Calculated properties

With r²SCAN, we obtain for Mn6Nb5Ti [Immm] an average volume of titanium atoms by Bader partitioning of 9.8 Å³, an average volume of niobium atoms by Bader partitioning of 14.3 Å³ and an average volume of manganese atoms by Bader partitioning of 14.5 Å³.
Calculations on ZnBrCl [Cmc2_1] with r2SCAN+rVV10 yield an average volume of zinc atoms by Bader partitioning of 12.8 Å³, an average volume of bromine atoms by Bader partitioning of 37.3 Å³ and an average volume of chlorine atoms by Bader partitioning of 30.4 Å³.
Calculations on face-centered cubic thulium with r²SCAN yield an average volume of thulium atoms by Bader partitioning of 29.7 Å³.
With r²SCAN, we obtain for Au4Mg5 [P6_3/mcm] an average volume of magnesium atoms by Bader partitioning of 6.1 Å³ and an average volume of gold atoms by Bader partitioning of 33.4 Å³.
Calculations on ZnRhLa3 [Fmmm] with r²SCAN yield an average volume of lanthanum atoms by Bader partitioning of 25.9 Å³, an average volume of rhodium atoms by Bader partitioning of 27.6 Å³ and an average volume of zinc atoms by Bader partitioning of 27.9 Å³.
With r²SCAN, we obtain for GaMoNbTi [P4mm] an average volume of titanium atoms by Bader partitioning of 10.8 Å³, an average volume of niobium atoms by Bader partitioning of 15.8 Å³, an average volume of molybdenum atoms by Bader partitioning of 19.4 Å³ and an average volume of gallium atoms by Bader partitioning of 18.5 Å³.
Calculations on Y3GaS [Cmcm] with r2SCAN+rVV10 yield an average volume of yttrium atoms by Bader partitioning of 19.8 Å³, an average volume of gallium atoms by Bader partitioning of 38.0 Å³ and an average volume of sulfur atoms by Bader partitioning of 26.8 Å³.
Calculations on Cu2LaCaSi2 [P-3m1] with r²SCAN yield an average volume of calcium atoms by Bader partitioning of 14.0 Å³, an average volume of lanthanum atoms by Bader partitioning of 22.2 Å³, an average volume of copper atoms by Bader partitioning of 18.9 Å³ and an average volume of silicon atoms by Bader partitioning of 25.2 Å³.
Calculations on PtRu2N10H30Cl10 [C2/m] with r2SCAN+rVV10 yield an average volume of platinum atoms by Bader partitioning of 14.2 Å³, an average volume of ruthenium atoms by Bader partitioning of 13.1 Å³, an average volume of nitrogen atoms by Bader partitioning of 14.0 Å³, an average volume of hydrogen atoms by Bader partitioning of 3.4 Å³ and an average volume of chlorine atoms by Bader partitioning of 29.1 Å³.
With r²SCAN, we obtain for Sr2Pd4GaAs3 [P-4m2] an average volume of strontium atoms by Bader partitioning of 18.1 Å³, an average volume of palladium atoms by Bader partitioning of 20.4 Å³, an average volume of gallium atoms by Bader partitioning of 16.6 Å³ and an average volume of arsenic atoms by Bader partitioning of 21.1 Å³.
With r²SCAN, we obtain for SnPt6La2B [R-3m] an average volume of lanthanum atoms by Bader partitioning of 20.9 Å³, an average volume of platinum atoms by Bader partitioning of 21.5 Å³, an average volume of tin atoms by Bader partitioning of 18.2 Å³ and an average volume of boron atoms by Bader partitioning of 5.2 Å³.
Calculations on SnSb4Se7 [P2_1/m] with r2SCAN+rVV10 yield an average volume of tin atoms by Bader partitioning of 24.1 Å³, an average volume of antimony atoms by Bader partitioning of 24.2 Å³ and an average volume of selenium atoms by Bader partitioning of 30.5 Å³.